Computed values

formula; case; method; remark; result
surface-bound TaBr2 on silicon-terminated TaSi2(10-12); -; rev-vdW-DF2; -; "minimum adsorbate–surface Ta–Si distance 2.56 Å; shortest Ta-Ta bond length at the adsorbate/surface interface 3.06 Å; minimum adsorbate–surface Br–Ta distance 2.79 Å; longest tantalum-bromine bond length in the adsorbate 2.69 Å"
Ta(NtBu)(NEt2)3 adsorbed on bare C54-TiSi2(001); molecularly adsorbed at 0.64 per nm²; r2SCAN+rVV10; "partly dissociated, with a bond stretched by over 18%; the thin slab distorts; the surface is metastable, as it has a lower form; at best metastable, as a reacted form is lower in r2SCAN+rVV10; a bond of the surface opens"; "shortest Ta-Si bond length between adsorbate and surface 2.78 Å; shortest C-Ti bond length between adsorbate and surface 2.69 Å; shortest H-Ti bond length between adsorbate and surface 2.15 Å; shortest N-Ti bond length between adsorbate and surface 2.09 Å; largest-magnitude change in Ta-N bond length on adsorption (signed) 0.403 Å; largest-magnitude change in C-N bond length on adsorption (signed) 0.028 Å"